Calculated properties

BeO$_7$Si$_2$Sr$_2$ [P4$_2$/mnm] was studied in r2SCAN, where its formation energy equals -3.2 eV per atom.
Within r2SCAN, Be$_2$F$_{17}$H$_4$Li$_2$Lu$_3$NNa [R3] is found to have a formation energy of -3.2 eV per atom.
HfNTi$_3$ [Pm$\bar{3}$m] was studied in r2SCAN, where its formation energy equals -0.8 eV per atom.
Within r2SCAN, spinel O$_4$SiZn$_2$ is found to have a formation energy of -2.2 eV per atom. Measurements on O4SiZn2 (R-3) find a formation enthalpy of -1636.7 kJ/mol (298 K).
Within r2SCAN, N$_3$SnTi$_6$ [P6$_3$/mmc] is found to have a formation energy of -1.3 eV per atom.
ordered Mg$_{0.5}$Hg$_{0.5}$Te [I$\bar{4}$2d] was studied in r²SCAN+rVV10, where its formation energy equals -0.6 eV per atom.
Within PBEsol, ordered CuGa$_{0.5}$Al$_{0.5}$S$_2$ [I$\bar{4}$2m] is found to have a formation energy of -0.7 eV per atom.
Within r2SCAN, CuInY [P$\bar{6}$2m] is found to have a formation energy of -0.5 eV per atom.
Within r2SCAN, fluorite-type NiSi$_2$ is found to have a formation energy of -0.4 eV per atom. In the lab, NiSi2 (Fm-3m) shows a formation enthalpy of -94.2 kJ/mol (298 K).
ordered Mg$_{0.75}$Cd$_{0.125}$Zn$_{0.125}$O [P4/mmm] was studied in r2SCAN, where its formation energy equals -2.5 eV per atom.
Fe$_3$Mn$_2$Si [P6$_3$/mmc] was studied in r2SCAN, where its formation energy equals -0.1 eV per atom.
Within r²SCAN+rVV10, AsCdFSr [P4/nmm] is found to have a formation energy of -2.1 eV per atom.